Computed values

Task: estimate the PBEsol, harmonic result for AuInO2 [P63/mmc].
Answer: top of the phonon spectrum calculated with PBEsol 654 cm⁻¹, PBEsol minimum phonon frequency ω_min (negative if imaginary, otherwise set to 0) 0 cm⁻¹ and minimum PBEsol ω_opt at Γ (< 0 if imaginary) 34 cm⁻¹